First-principles data

Within GGA-PBEsol, the C54 TiSi2(010) surface (space group #70) (4.1 Å thick film) is found to have a work function of 4.46 eV. In the lab, TiSi2 (Fddd) shows a work function of 3.95 eV.

In substituting for Sn (site 1 of 2) in K2SnGeSb2 (space group P3m1) (1 in 8) was studied in LDA (remark: doubtful: it includes the strain energy of another functional's geometry), where its substitution energy equals 0.53 eV.